Relaxed structures from a DFT study of these cases:
- C on O's site with added H near the interface of amorphous HfO2 on amorphous InGaZnO4
- C on O's site near the interface of amorphous HfO2 on amorphous InGaZnO4

They can include metastable forms and reference structures, such as a clean host or a free molecule. Learned potentials proposed many of the starting structures, and made any amorphous part.

A periodic cell (CGa20Hf40In20O159Zn20, charge +3, net moment 1 μB), relaxed in r2SCAN:
260
Lattice="11 0 0 0 11 0 0 0 26.3517" pbc="T T T"
O 7.91 1.049 0.052
O 6.117 8.415 0.131
In 1.858 9.323 0.228
O 4.605 5.639 0.446
O 5.266 0.066 0.455
Ga 0.991 4.463 0.72
In 9.508 2.276 0.813
O 3.503 8.201 0.803
Zn 5.29 2.018 0.924
O 10.488 5.686 0.901
O 0.4 8.015 1.166
O 7.693 9.801 1.555
O 7.37 5.62 1.712
Zn 7.154 7.709 1.666
In 9.765 9.723 1.723
In 1.914 1.128 1.804
In 4.858 9.576 1.829
O 0.748 10.357 1.932
Zn 7.312 0.63 2.027
O 2 5.557 1.983
O 3.729 2.179 2.101
O 0.978 3.029 2.05
In 3.925 6.482 2.213
O 6.717 2.475 2.266
Ga 9.172 5.627 2.257
O 8.995 7.645 2.397
Zn 6.244 4.28 2.545
O 9.337 3.749 2.601
Ga 0.858 6.906 2.569
O 9.309 0.93 2.67
Zn 2.914 3.761 2.845
O 5.512 7.797 2.843
O 3.23 10.552 2.824
O 4.617 4.69 3.362
O 5.909 10.895 3.354
O 1.956 8.039 3.541
Zn 4.344 1.059 3.606
Ga 1.61 9.898 3.626
Zn 8.185 2.551 3.728
O 10.598 6.03 3.668
In 0.135 3.896 3.843
O 1.245 0.823 4.092
In 9.288 7.675 4.533
O 2.016 4.053 4.587
O 10.537 9.421 4.608
In 10.224 0.62 4.681
O 7.896 6.017 4.688
O 3.85 6.629 4.687
In 5.964 7.147 4.795
Ga 6.927 10.342 4.752
O 7.441 8.639 5.031
O 6.932 3.138 5.087
O 9.995 2.824 5.227
O 8.217 0.589 5.296
O 3.87 2.026 5.275
Ga 2.912 8.012 5.317
In 3.809 4.609 5.468
O 2.271 9.734 5.487
Ga 7.388 4.695 5.854
In 2.251 0.89 6.02
Zn 5.599 2.055 6.001
O 1.244 7.395 6.221
O 5.942 10.958 6.217
O 5.757 5.484 6.282
O 4.599 8.305 6.52
Zn 0.441 9.424 6.463
O 10.209 6.839 6.648
O 0.243 0.479 6.696
C 0.505 6.588 6.85
Ga 10.03 3.087 7.038
Ga 7.665 0.695 7.128
Ga 4.836 9.947 7.314
O 8.573 4.513 7.379
O 3.279 4.686 7.478
Zn 5.33 6.819 7.645
O 3.326 10.981 7.699
O 6.353 1.971 7.787
O 8.525 10.255 7.899
O 8.986 1.889 7.954
O 0.543 3.433 7.952
Zn 1.435 5.171 7.99
Ga 8.924 6.266 7.962
O 7.337 7.101 8.332
O 0.365 9.178 8.434
In 10.297 0.146 8.672
O 5.753 10.174 8.9
In 7.536 3.137 9.12
Zn 5.078 1.23 9.175
Zn 1.63 2.421 9.157
Ga 4.045 4.508 9.207
In 7.535 9.025 9.222
O 4.475 6.424 9.27
Ga 2.562 10.349 9.299
O 3.63 2.68 9.447
O 10.1 6.399 9.373
O 1.198 0.493 9.623
O 3.389 8.788 9.843
O 5.954 4.403 9.928
Ga 10.842 8.151 9.878
O 2.242 5.283 10.007
O 3.887 0.22 10.488
O 9.652 0.894 10.538
O 6.476 1.786 10.55
Ga 2.955 7.036 10.464
O 9.254 8.879 10.522
O 8.71 3.8 10.744
In 6.148 6.427 10.694
Ga 9.463 5.502 10.876
O 6.356 8.563 10.916
Ga 4.768 9.576 10.918
O 1.237 7.77 11.013
O 1.298 2.599 11.09
In 7.887 0.554 11.454
Zn 0.364 0.671 11.527
In 3.318 1.927 11.542
O 8.061 6.392 11.609
Ga 1.601 4.343 11.672
Zn 6.535 3.316 11.842
O 4.312 6.757 11.828
O 10.87 5.036 11.924
O 3.462 3.971 12.051
In 8.653 8.406 12.539
O 0.229 9.935 12.5
In 9.648 3.104 12.587
O 4.503 9.681 12.741
Ga 4.278 5.315 12.947
Ga 1.008 8.284 12.9
O 7.75 2.096 12.962
O 6.056 4.639 13.122
O 7.734 10.353 13.075
O 2.721 1.055 13.307
O 10.755 1.541 13.27
O 1.974 6.659 13.405
O 10.381 7.433 13.354
O 1.228 3.921 13.623
Zn 5.744 8.6 13.615
Zn 7.692 5.792 13.794
O 7.287 7.641 13.856
O 9.327 4.577 14.03
Zn 10.402 10.665 14.026
Zn 3.292 10.323 14.118
Hf 0.199 5.682 14.158
Hf 1.464 2.122 14.482
O 1.874 8.885 14.626
Hf 7.39 0.902 14.705
O 4.179 5.519 14.769
O 5.636 2.245 15.102
Hf 2.975 7.187 15.243
O 4.721 8.249 15.289
O 9.01 10.851 15.348
Hf 5.594 4.224 15.439
O 0.699 0.307 15.51
O 8.439 2.321 15.739
O 7.292 5.159 15.698
O 1.616 5.713 15.801
O 6.066 10.797 15.77
O 2.894 2.627 15.863
O 0.119 2.78 15.941
O 10.162 5.993 15.924
O 3.326 10.726 16.04
Hf 9.162 4.242 16.235
Hf 4.506 1.243 16.555
Hf 10.018 1.152 16.569
Hf 1.339 9.748 16.736
Hf 5.838 9.001 16.818
O 7.525 8.033 16.952
O 2.414 7.89 17.104
O 10.816 8.262 17.123
O 5.341 4.269 17.36
Hf 0.593 6.41 17.441
Hf 1.77 3.345 17.508
O 10.89 4.34 17.65
O 10.519 10.614 17.827
O 5.081 7.39 17.914
O 5.862 1.46 18.043
O 8.302 4.62 17.994
Hf 6.777 6.109 18.17
Hf 9.064 8.754 18.153
O 9.368 2.005 18.295
O 3.474 2.251 18.276
O 2.272 10.277 18.365
O 2.124 5.148 18.538
O 5.12 9.919 18.542
O 7.999 10.415 18.562
O 1.034 1.998 18.714
Hf 3.565 8.499 19.03
Hf 5.229 3.201 19.159
O 8.148 7.183 19.21
Hf 9.865 3.807 19.33
O 10.625 6.116 19.334
Hf 9.706 0.453 19.636
Hf 2.579 0.843 19.706
O 5.869 5.286 19.715
O 1.702 7.772 19.689
Hf 6.345 0.259 19.753
O 10.022 8.898 19.989
O 6.872 2.496 20.149
O 4.584 1.278 20.388
Hf 1.435 5.77 20.378
O 0.53 0.176 20.636
O 8.686 4.805 20.581
O 3.021 9.922 20.627
O 0.471 4.04 20.741
O 4.312 7.605 20.671
O 9.701 2.231 20.78
O 4.178 3.835 20.791
O 8.155 0.181 20.923
Hf 9.32 6.731 20.918
Hf 0.832 9.122 21.059
O 2.298 1.995 21.406
O 6.023 9.944 21.458
Hf 4.737 5.715 21.579
Hf 7.567 3.533 21.715
O 0.233 7.032 21.765
O 7.942 7.866 21.848
Hf 0.408 2.25 21.87
O 2.611 5.925 21.995
Hf 4.154 2.338 22.314
O 6.583 5.223 22.278
Hf 4.225 9.224 22.251
Hf 7.94 9.812 22.398
O 2.137 8.688 22.624
O 10.131 9.56 22.597
O 6.195 2.407 22.85
O 4.053 0.215 22.853
O 9.046 5.724 22.896
O 5.131 7.42 23.113
O 4.224 4.292 23.208
O 8.716 2.968 23.294
O 0.64 0.854 23.48
O 0.431 3.425 23.527
Hf 7.33 6.757 23.531
Hf 1.627 6.952 23.454
O 8.569 0.131 24.024
O 7.316 8.773 24.131
O 3.279 2.131 24.301
Hf 9.756 4.463 24.349
Hf 10.454 10.451 24.371
O 6.165 0.299 24.533
Hf 7.305 2.033 24.578
O 0.182 6.049 24.624
O 3.973 9.269 24.6
O 5.989 5.849 24.846
O 3.04 6.342 24.759
Hf 4.168 0.258 24.858
O 0.682 8.67 24.92
Hf 1.239 2.137 24.999
Hf 4.113 4.333 25.168
O 8.581 6.39 25.303
Hf 4.673 7.421 25.308
O 5.626 2.976 25.634
O 8.309 3.625 25.683
Hf 7.29 10.044 25.765
Hf 10.281 7.312 25.896
O 9.371 9.283 25.941
O 10.841 0.886 25.978
O 10.837 3.44 25.961
O 2.351 3.736 26.025
O 2.425 0.374 26.139
Zn 7.118 5.093 26.205

A periodic cell (CGa20Hf40In20O159Zn20, charge +3, net moment 1 μB), relaxed in r2SCAN:
260
Lattice="11 0 0 0 11 0 0 0 26.3517" pbc="T T T"
O 7.893 1.04 0.053
O 6.094 8.433 0.102
In 1.869 9.335 0.176
O 4.574 5.657 0.429
O 5.237 0.076 0.474
Ga 1.016 4.441 0.732
In 9.503 2.238 0.794
O 3.486 8.203 0.817
Zn 5.292 2.014 0.921
O 10.55 5.677 0.903
O 0.403 8.033 1.16
O 7.323 5.526 1.621
Zn 7.112 7.618 1.555
O 7.717 9.78 1.556
In 1.968 1.11 1.816
In 4.859 9.569 1.836
In 9.797 9.703 1.806
O 0.819 10.378 1.843
Zn 7.317 0.599 2.031
O 2.012 5.525 2.028
O 3.746 2.164 2.145
O 1.062 3.048 2.142
Ga 9.132 5.565 2.16
In 3.91 6.493 2.203
O 8.944 7.518 2.209
O 6.69 2.425 2.308
Zn 6.238 4.24 2.513
Ga 0.821 6.872 2.519
O 9.342 3.729 2.565
O 9.298 0.974 2.662
O 5.528 7.775 2.807
Zn 2.881 3.756 2.871
O 3.243 10.504 2.898
O 4.593 4.634 3.315
O 5.923 10.861 3.377
Zn 4.37 1.027 3.627
O 10.566 6.023 3.632
O 1.9 7.973 3.559
Ga 1.556 9.837 3.582
Zn 8.178 2.546 3.724
In 0.109 3.92 3.847
O 10.363 9.447 3.997
O 1.237 0.767 4.107
In 9.209 7.658 4.339
O 7.841 5.999 4.523
In 10.203 0.571 4.644
O 3.867 6.599 4.648
O 1.949 4.166 4.833
In 5.946 7.211 4.787
Ga 6.932 10.346 4.787
O 7.465 8.641 5.044
O 6.903 3.156 5.096
O 9.966 2.81 5.199
O 8.221 0.581 5.337
O 3.863 2.011 5.282
Ga 2.834 7.905 5.314
In 4.067 4.543 5.386
O 2.151 9.605 5.508
Ga 7.428 4.737 5.787
In 2.243 0.786 6.005
Zn 5.598 2.024 6.034
O 5.838 5.563 6.258
O 1.356 6.79 6.34
O 5.946 10.939 6.264
C 0.256 7.434 6.444
O 10.157 6.727 6.464
O 4.596 8.291 6.499
O 0.179 0.308 6.662
Zn 0.48 9.376 6.69
Zn 1.61 4.703 6.753
Ga 9.933 3.165 7.001
Ga 7.672 0.696 7.17
O 8.578 4.59 7.328
Ga 4.81 9.916 7.346
O 3.43 4.678 7.383
Zn 5.344 6.833 7.655
O 3.268 10.908 7.686
O 6.353 1.971 7.82
O 0.542 3.498 7.766
Ga 8.955 6.338 7.934
O 8.981 1.936 7.961
O 8.57 10.286 7.965
O 7.364 7.145 8.314
In 10.308 0.264 8.716
O 0.657 9.325 8.717
O 5.742 10.165 8.923
Zn 5.013 1.273 9.17
Zn 1.573 2.635 9.171
In 7.503 3.161 9.178
Ga 3.96 4.589 9.234
O 4.529 6.448 9.291
O 10.171 6.513 9.303
In 7.552 9.036 9.254
Ga 2.394 10.299 9.279
O 3.596 2.753 9.44
O 1.204 0.689 9.589
O 3.376 8.797 9.864
O 5.958 4.402 10.039
Ga 10.905 8.206 9.992
O 2.417 5.308 10.251
O 3.821 0.245 10.425
O 9.284 8.922 10.54
O 9.64 0.952 10.575
O 6.439 1.774 10.562
O 8.871 3.835 10.614
Ga 3 7.074 10.557
In 6.189 6.438 10.727
Ga 9.553 5.552 10.803
Ga 4.768 9.637 10.85
O 6.365 8.589 10.93
O 1.266 2.711 11.11
O 1.269 7.771 11.12
In 7.876 0.579 11.471
Zn 0.378 0.738 11.54
In 3.254 1.922 11.507
O 8.133 6.418 11.548
Ga 1.658 4.407 11.783
Zn 6.405 3.285 11.884
O 10.891 5.114 11.95
O 4.392 6.782 11.913
O 3.508 3.866 12.256
In 9.644 3.165 12.539
In 8.65 8.413 12.546
O 0.243 9.978 12.489
O 4.514 9.741 12.689
O 7.735 2.139 12.946
Ga 4.322 5.303 12.983
Ga 1.015 8.329 12.957
O 7.784 10.375 13.084
O 6.101 4.648 13.178
O 2.632 1.031 13.263
O 10.719 1.591 13.273
O 1.98 6.661 13.444
O 10.379 7.496 13.414
Zn 5.666 8.53 13.521
O 1.195 3.953 13.666
Zn 7.719 5.799 13.832
O 7.244 7.622 13.799
O 9.322 4.594 14.043
Zn 10.368 10.705 13.996
Zn 3.3 10.345 14.087
Hf 0.182 5.719 14.181
Hf 1.448 2.132 14.481
O 1.888 8.9 14.635
Hf 7.388 0.92 14.702
O 4.199 5.522 14.809
O 5.631 2.251 15.099
Hf 2.984 7.178 15.256
O 4.72 8.261 15.251
Hf 5.619 4.229 15.45
O 8.999 10.861 15.353
O 0.686 0.318 15.498
O 8.425 2.335 15.745
O 7.3 5.196 15.756
O 1.612 5.719 15.827
O 6.073 10.816 15.774
O 2.883 2.618 15.86
O 0.106 2.785 15.953
O 10.154 6.007 15.951
O 3.331 10.738 16.014
Hf 9.177 4.242 16.255
Hf 4.507 1.248 16.552
Hf 10.01 1.153 16.568
Hf 1.347 9.764 16.72
Hf 5.841 9.003 16.782
O 7.535 8.051 16.928
O 2.427 7.906 17.108
O 10.829 8.276 17.119
O 5.343 4.264 17.366
Hf 1.775 3.354 17.507
Hf 0.601 6.426 17.459
O 10.9 4.347 17.66
O 10.53 10.622 17.824
O 5.091 7.388 17.885
O 5.868 1.465 18.044
O 8.315 4.604 18.016
Hf 6.786 6.104 18.145
Hf 9.068 8.762 18.136
O 9.373 2.007 18.297
O 3.479 2.255 18.273
O 2.288 10.296 18.347
O 2.135 5.151 18.548
O 5.13 9.916 18.52
O 8.01 10.424 18.555
O 1.04 2.019 18.73
Hf 3.574 8.503 19.01
Hf 5.237 3.204 19.158
O 8.158 7.182 19.187
Hf 9.878 3.801 19.338
O 10.631 6.116 19.342
Hf 9.712 0.453 19.635
Hf 6.35 0.258 19.739
Hf 2.583 0.851 19.7
O 5.881 5.289 19.706
O 1.703 7.773 19.676
O 10.021 8.898 19.981
O 6.876 2.502 20.157
O 4.589 1.28 20.387
Hf 1.44 5.77 20.383
O 0.542 0.173 20.629
O 8.7 4.805 20.59
O 3.027 9.921 20.61
O 4.318 7.607 20.656
O 9.72 2.222 20.778
O 4.183 3.842 20.787
O 0.478 4.044 20.761
O 8.155 0.181 20.916
Hf 9.318 6.735 20.909
Hf 0.835 9.122 21.043
O 2.307 1.995 21.412
O 6.023 9.942 21.447
Hf 4.739 5.721 21.567
Hf 7.564 3.551 21.715
O 0.23 7.037 21.763
O 7.933 7.858 21.842
Hf 0.417 2.249 21.876
O 2.616 5.941 21.995
Hf 4.218 9.227 22.232
Hf 4.163 2.34 22.308
O 6.58 5.237 22.278
Hf 7.94 9.806 22.384
O 2.133 8.697 22.611
O 10.12 9.566 22.584
O 4.057 0.209 22.853
O 6.202 2.407 22.863
O 9.046 5.723 22.907
O 5.118 7.449 23.122
O 4.225 4.296 23.196
O 8.732 2.968 23.269
Hf 1.61 6.964 23.45
O 0.66 0.844 23.477
O 0.445 3.419 23.543
Hf 7.34 6.758 23.545
O 8.57 0.151 24.012
O 7.356 8.773 24.132
O 3.317 2.147 24.306
Hf 9.776 4.46 24.346
Hf 10.453 10.448 24.363
O 6.168 0.285 24.548
Hf 7.341 2 24.551
O 0.172 6.058 24.626
O 3.911 9.271 24.635
O 3.02 6.328 24.75
O 5.972 5.856 24.83
Hf 4.174 0.254 24.856
O 0.674 8.663 24.9
Hf 1.254 2.116 25.007
Hf 4.104 4.329 25.152
O 8.577 6.371 25.321
Hf 4.646 7.417 25.299
O 5.667 3.034 25.669
O 8.35 3.583 25.661
Hf 7.32 10.032 25.778
O 10.83 0.88 25.949
Hf 10.262 7.321 25.909
O 9.386 9.297 25.942
O 10.865 3.415 25.993
O 2.429 0.414 26.117
O 2.372 3.706 26.053
Zn 7.047 4.96 26.14

A periodic cell (CGa20Hf40In20O159Zn20, charge +3, net moment 1 μB), relaxed in r2SCAN:
260
Lattice="11 0 0 0 11 0 0 0 26.3517" pbc="T T T"
O 7.875 1.065 0.056
In 1.824 9.386 0.148
O 6.062 8.446 0.157
O 4.557 5.666 0.404
O 5.201 0.118 0.481
Ga 0.999 4.42 0.718
In 9.499 2.276 0.797
O 3.455 8.258 0.752
Zn 5.271 2.07 0.923
O 10.541 5.726 0.939
O 0.329 8.103 1.108
O 7.686 9.824 1.566
O 7.25 5.547 1.683
Zn 7.037 7.649 1.669
In 1.961 1.163 1.81
In 4.822 9.604 1.846
In 9.761 9.735 1.788
O 0.789 10.439 1.789
O 1.987 5.528 1.944
Zn 7.272 0.667 2.008
O 0.963 3.025 2.078
In 3.84 6.558 2.111
O 3.738 2.241 2.165
Ga 9.069 5.586 2.17
O 8.905 7.529 2.22
O 6.659 2.536 2.279
Ga 0.696 6.817 2.365
O 9.331 3.774 2.59
O 9.256 1.042 2.658
Zn 6.142 4.311 2.698
Zn 2.928 3.823 2.906
O 5.384 7.802 2.897
O 3.193 10.531 2.882
O 1.878 7.915 3.346
O 5.889 10.949 3.352
O 4.538 4.923 3.468
Ga 1.483 9.834 3.513
Zn 4.316 1.056 3.637
O 10.544 6.044 3.648
Zn 8.16 2.584 3.689
In 0.128 3.942 3.851
O 10.391 9.511 3.914
O 1.237 0.776 4.104
In 9.201 7.703 4.348
In 10.215 0.63 4.621
O 2.02 4.149 4.604
O 7.782 6.074 4.655
Ga 6.932 10.412 4.735
O 7.45 8.712 4.806
In 5.855 7.278 4.918
O 6.921 3.169 5.071
O 10.053 2.832 5.247
O 3.751 6.812 5.24
Ga 2.192 7.637 5.171
O 8.255 0.601 5.318
O 3.826 1.9 5.338
O 1.956 9.488 5.43
In 3.759 4.732 5.583
Ga 7.383 4.742 5.846
In 2.266 0.641 5.971
Zn 5.572 2.109 6.016
O 5.984 0.02 6.24
C 0.581 6.877 6.186
O 10.528 7.68 6.199
O 5.746 5.43 6.348
O 0.2 0.351 6.694
Zn 0.422 9.411 6.714
O 0.47 5.781 6.757
O 5.413 8.313 6.767
Ga 10.027 3.182 7.042
Ga 7.669 0.713 7.132
O 8.601 4.54 7.361
Ga 4.975 9.929 7.384
O 3.317 4.539 7.592
O 3.295 10.707 7.624
O 6.358 2.011 7.801
Zn 5.427 6.724 7.783
O 8.985 1.927 7.931
Ga 8.944 6.39 7.892
O 8.584 10.287 7.942
O 0.517 3.285 8.068
Zn 1.53 4.926 8.243
O 0.848 8.999 8.567
In 10.266 0.329 8.706
O 7.32 6.923 8.721
O 5.854 10.271 8.985
In 7.549 3.162 9.117
Zn 5.111 1.205 9.221
Zn 1.721 2.287 9.192
In 7.587 8.977 9.205
Ga 2.429 10.081 9.212
Ga 4.128 4.434 9.31
O 10.244 6.363 9.297
O 4.495 6.318 9.36
O 3.681 2.619 9.5
O 1.186 0.412 9.586
Ga 10.966 8.072 9.91
O 3.507 8.703 9.854
O 5.997 4.351 10.033
O 2.275 5.235 10.113
O 3.819 0.157 10.431
Ga 3.046 6.998 10.545
O 9.368 8.848 10.455
O 9.664 0.946 10.601
O 6.504 1.757 10.568
O 8.776 3.79 10.688
In 6.259 6.436 10.719
Ga 9.553 5.479 10.803
O 6.439 8.607 10.947
Ga 4.821 9.61 10.884
O 1.362 2.503 11.123
O 1.342 7.756 11.094
In 7.889 0.54 11.479
Zn 0.397 0.621 11.555
In 3.369 1.823 11.579
O 8.183 6.361 11.62
Ga 1.652 4.25 11.722
Zn 6.534 3.298 11.855
O 10.911 4.965 11.91
O 4.414 6.744 11.902
O 3.548 3.895 12.066
In 8.742 8.38 12.5
O 0.204 9.9 12.527
In 9.659 3.087 12.554
O 4.615 9.745 12.726
Ga 1.05 8.274 12.949
O 7.752 2.089 12.975
Ga 4.336 5.262 12.965
O 7.956 10.352 13.097
O 6.119 4.621 13.159
O 2.742 0.99 13.338
O 10.752 1.528 13.282
O 2.022 6.615 13.441
O 10.436 7.385 13.354
O 1.287 3.88 13.626
Zn 5.76 8.522 13.553
Zn 7.773 5.789 13.785
O 7.34 7.632 13.803
O 9.372 4.541 14.031
Zn 10.313 10.664 14.014
Zn 3.374 10.27 14.132
Hf 0.243 5.638 14.159
Hf 1.472 2.064 14.489
O 1.922 8.86 14.62
Hf 7.418 0.915 14.736
O 4.213 5.473 14.788
O 5.658 2.239 15.112
O 4.74 8.228 15.241
Hf 3.007 7.136 15.256
Hf 5.662 4.218 15.437
O 9.005 10.851 15.425
O 0.696 0.286 15.508
O 7.342 5.185 15.698
O 8.453 2.331 15.757
O 1.645 5.66 15.829
O 6.075 10.797 15.756
O 2.901 2.589 15.858
O 0.141 2.783 15.936
O 10.195 5.991 15.91
O 3.355 10.692 16.047
Hf 9.191 4.248 16.239
Hf 4.51 1.237 16.552
Hf 10.044 1.157 16.598
Hf 1.348 9.735 16.724
Hf 5.83 9.002 16.789
O 7.523 8.051 16.932
O 2.417 7.878 17.097
O 10.82 8.266 17.108
O 5.385 4.292 17.357
Hf 0.601 6.414 17.442
Hf 1.781 3.359 17.484
O 10.894 4.34 17.654
O 10.523 10.611 17.845
O 5.074 7.391 17.885
O 5.868 1.47 18.033
O 8.314 4.628 17.995
Hf 9.064 8.772 18.133
Hf 6.779 6.114 18.156
O 9.369 2.01 18.308
O 3.485 2.273 18.266
O 2.273 10.279 18.351
O 2.129 5.157 18.542
O 5.121 9.922 18.522
O 7.998 10.426 18.563
O 1.044 1.991 18.667
Hf 3.566 8.506 19.014
Hf 5.235 3.217 19.147
O 8.146 7.199 19.192
Hf 9.858 3.818 19.333
O 10.621 6.126 19.325
Hf 9.691 0.455 19.648
Hf 6.337 0.264 19.739
Hf 2.573 0.857 19.686
O 5.876 5.304 19.71
O 1.696 7.783 19.673
O 10.013 8.899 19.979
O 6.869 2.514 20.145
O 4.581 1.289 20.372
Hf 1.428 5.78 20.37
O 0.528 0.187 20.621
O 8.685 4.824 20.583
O 3.013 9.934 20.61
O 0.471 4.046 20.728
O 4.305 7.617 20.654
O 9.699 2.238 20.783
O 4.176 3.854 20.77
O 8.132 0.192 20.923
Hf 9.306 6.76 20.906
Hf 0.829 9.134 21.033
O 2.295 2.011 21.381
O 6.002 9.953 21.445
Hf 4.728 5.734 21.564
Hf 7.553 3.559 21.71
O 0.22 7.052 21.752
O 7.918 7.878 21.846
Hf 0.407 2.264 21.863
O 2.599 5.949 21.986
Hf 4.202 9.246 22.237
Hf 4.151 2.354 22.289
O 6.571 5.244 22.276
Hf 7.906 9.823 22.396
O 2.119 8.708 22.606
O 10.084 9.589 22.573
O 4.044 0.236 22.836
O 6.186 2.419 22.851
O 9.039 5.751 22.891
O 5.106 7.448 23.105
O 4.213 4.316 23.178
O 8.706 2.995 23.281
Hf 1.595 6.975 23.439
O 0.647 0.859 23.455
O 0.42 3.442 23.519
Hf 7.325 6.763 23.538
O 8.535 0.174 24.003
O 7.299 8.781 24.147
O 3.292 2.168 24.271
Hf 9.739 4.489 24.348
Hf 10.42 10.482 24.345
O 6.146 0.311 24.557
Hf 7.315 2.029 24.559
O 0.157 6.082 24.624
O 3.935 9.3 24.584
O 3.015 6.36 24.737
Hf 4.155 0.288 24.842
O 5.969 5.877 24.833
O 0.638 8.7 24.869
Hf 1.227 2.143 24.981
Hf 4.078 4.352 25.131
O 8.564 6.359 25.311
Hf 4.649 7.448 25.271
O 5.634 3.054 25.648
O 8.312 3.614 25.677
Hf 7.282 10.049 25.791
O 10.797 0.921 25.915
Hf 10.221 7.36 25.869
O 9.34 9.326 25.919
O 10.829 3.462 25.959
O 2.353 3.706 26.021
O 2.412 0.454 26.099
Zn 6.977 4.965 26.201
